Calculated properties

Task: estimate the hybrid DFT (HSE06) result for negative charge carriers (e⁻) in TmBi2O4Br (space group #123).
Answer: absolute Seebeck coefficient S(T = 600 K) at doping level N = 1e+18 cm⁻³ -417 μV/K, absolute Seebeck coefficient S(T = 600 K) at doping level N = 1e+19 cm⁻³ -226 μV/K and absolute Seebeck coefficient S(T = 600 K) at doping level N = 1e+20 cm⁻³ -78 μV/K

Task: estimate the HSE06+SOC result for valence-band holes in BaCaAl4O8 (space group #162).
Answer: absolute Seebeck coefficient S(T = 600 K) at doping level N = 1e+18 cm⁻³ 805 μV/K, absolute Seebeck coefficient S(T = 600 K) at doping level N = 1e+19 cm⁻³ 607 μV/K, absolute Seebeck coefficient S(T = 600 K) at doping level N = 1e+20 cm⁻³ 409 μV/K and absolute Seebeck coefficient S(T = 600 K) at doping level N = 1e+21 cm⁻³ 217 μV/K

Task: estimate the r2SCAN+SOC result for holes in Cd4OS3 (space group Pmn21) (remark: The undoped crystal's own electrons and holes change the coefficient by 10 μV/K or more up to 10¹⁸ per cm³ at 900 K, and the second set's often at heavier doping and lower temperature too. Those values hang on the gap, and on giving electrons and holes the same relaxation time. r2SCAN usually makes a gap too narrow. HSE06 gives these bands a gap of 1.77 eV).
Answer: absolute Seebeck coefficient S(T = 600 K) at doping level N = 1e+18 cm⁻³ 689 μV/K, absolute Seebeck coefficient S(T = 600 K) at doping level N = 1e+19 cm⁻³ 491 μV/K, absolute Seebeck coefficient S(T = 600 K) at doping level N = 1e+20 cm⁻³ 301 μV/K and absolute Seebeck coefficient S(T = 600 K) at doping level N = 1e+21 cm⁻³ 137 μV/K

Q: What does HSE06+SOC give for holes in IrSbSe (space group Pca21)?
A: The absolute Seebeck coefficient S(T = 600 K) at doping level N = 1e+18 cm⁻³ is 694 μV/K, the absolute Seebeck coefficient S(T = 600 K) at doping level N = 1e+19 cm⁻³ is 496 μV/K, the absolute Seebeck coefficient S(T = 600 K) at doping level N = 1e+20 cm⁻³ is 301 μV/K and the absolute Seebeck coefficient S(T = 600 K) at doping level N = 1e+21 cm⁻³ is 123 μV/K.

Q: What does HSE06+SOC give for negative charge carriers (e⁻) in ScCu4In (space group #216)?
A: The absolute Seebeck coefficient S(T = 600 K) at doping level N = 1e+18 cm⁻³ is 28 μV/K, the absolute Seebeck coefficient S(T = 600 K) at doping level N = 1e+19 cm⁻³ is 27 μV/K, the absolute Seebeck coefficient S(T = 600 K) at doping level N = 1e+20 cm⁻³ is 7 μV/K and the absolute Seebeck coefficient S(T = 600 K) at doping level N = 1e+21 cm⁻³ is -32 μV/K.

Q: What does HSE06+SOC give for valence-band holes in SrSnS2 (space group #8)?
A: The absolute Seebeck coefficient S(T = 600 K) at doping level N = 1e+18 cm⁻³ is 441 μV/K, the absolute Seebeck coefficient S(T = 600 K) at doping level N = 1e+19 cm⁻³ is 248 μV/K and the absolute Seebeck coefficient S(T = 600 K) at doping level N = 1e+20 cm⁻³ is 102 μV/K.

Q: What does r2SCAN+SOC give for holes in Ba2CaGa2As4 (space group C2/m) (remark: The undoped crystal's own electrons and holes change the coefficient by 10 μV/K or more up to 10¹⁸ per cm³ at 300 K, up to 10²⁰ at 600 K and up to 10²⁰ at 900 K, and the second set's often at heavier doping and lower temperature too. Those values, of which some even have their sign reversed, hang on the gap, and on giving electrons and holes the same relaxation time. r2SCAN usually makes a gap too narrow. HSE06 gives these bands a gap of 0.52 eV)?
A: The absolute Seebeck coefficient S(T = 600 K) at doping level N = 1e+18 cm⁻³ is -97 μV/K, the absolute Seebeck coefficient S(T = 600 K) at doping level N = 1e+19 cm⁻³ is 33 μV/K, the absolute Seebeck coefficient S(T = 600 K) at doping level N = 1e+20 cm⁻³ is 256 μV/K and the absolute Seebeck coefficient S(T = 600 K) at doping level N = 1e+21 cm⁻³ is 94 μV/K.

Task: estimate the r2SCAN+SOC result for negative charge carriers (e⁻) in Ca2Sn3O8 (space group #12).
Answer: absolute Seebeck coefficient S(T = 600 K) at doping level N = 1e+18 cm⁻³ -459 μV/K, absolute Seebeck coefficient S(T = 600 K) at doping level N = 1e+19 cm⁻³ -264 μV/K and absolute Seebeck coefficient S(T = 600 K) at doping level N = 1e+20 cm⁻³ -101 μV/K

Q: What does HSE06+SOC give for valence-band holes in Ba2(NO3)(OH)3 (space group #189)?
A: The absolute Seebeck coefficient S(T = 600 K) at doping level N = 1e+18 cm⁻³ is 734 μV/K, the absolute Seebeck coefficient S(T = 600 K) at doping level N = 1e+19 cm⁻³ is 536 μV/K, the absolute Seebeck coefficient S(T = 600 K) at doping level N = 1e+20 cm⁻³ is 344 μV/K and the absolute Seebeck coefficient S(T = 600 K) at doping level N = 1e+21 cm⁻³ is 185 μV/K.

Q: What does r2SCAN+SOC give for electrons in LiSmGe (space group P-62m) (remark: The undoped crystal's own electrons and holes change the coefficient by 10 μV/K or more up to 10¹⁹ per cm³ at 300 K, up to 10²⁰ at 600 K and up to 10²⁰ at 900 K, and the second set's often at heavier doping and lower temperature too. Those values hang on the overlap, and on giving electrons and holes the same relaxation time. r2SCAN can close a real gap. In the DFT code and without spin-orbit coupling, HSE06 gives these bands no gap)?
A: The absolute Seebeck coefficient S(T = 600 K) at doping level N = 1e+18 cm⁻³ is -47 μV/K, the absolute Seebeck coefficient S(T = 600 K) at doping level N = 1e+19 cm⁻³ is -53 μV/K, the absolute Seebeck coefficient S(T = 600 K) at doping level N = 1e+20 cm⁻³ is -76 μV/K and the absolute Seebeck coefficient S(T = 600 K) at doping level N = 1e+21 cm⁻³ is -23 μV/K.

Q: What does r2SCAN+SOC give for negative charge carriers (e⁻) in TbRuAsO (space group #129) (remark: The undoped crystal's own electrons and holes change the coefficient by 10 μV/K or more up to 10²¹ per cm³ at 300 K, up to 10²¹ at 600 K and up to 10²¹ at 900 K, and the second set's often at heavier doping and lower temperature too. Those values, of which some even have their sign reversed, hang on the overlap, and on giving electrons and holes the same relaxation time. r2SCAN can close a real gap. In the DFT code and without spin-orbit coupling, HSE06 gives these bands no gap)?
A: The absolute Seebeck coefficient S(T = 600 K) at doping level N = 1e+18 cm⁻³ is 9 μV/K, the absolute Seebeck coefficient S(T = 600 K) at doping level N = 1e+19 cm⁻³ is 9 μV/K, the absolute Seebeck coefficient S(T = 600 K) at doping level N = 1e+20 cm⁻³ is 9 μV/K and the absolute Seebeck coefficient S(T = 600 K) at doping level N = 1e+21 cm⁻³ is 9 μV/K.

Q: What does r2SCAN+SOC give for holes in Cu2S (space group P43212) (remark: The undoped crystal's own electrons and holes change the coefficient by 10 μV/K or more up to 10¹⁹ per cm³ at 900 K, and the second set's often at heavier doping and lower temperature too. Those values, of which some even have their sign reversed, hang on the gap, and on giving electrons and holes the same relaxation time. r2SCAN usually makes a gap too narrow. HSE06 gives these bands a gap of 1.73 eV)?
A: The absolute Seebeck coefficient S(T = 600 K) at doping level N = 1e+18 cm⁻³ is 782 μV/K, the absolute Seebeck coefficient S(T = 600 K) at doping level N = 1e+19 cm⁻³ is 589 μV/K, the absolute Seebeck coefficient S(T = 600 K) at doping level N = 1e+20 cm⁻³ is 392 μV/K and the absolute Seebeck coefficient S(T = 600 K) at doping level N = 1e+21 cm⁻³ is 202 μV/K.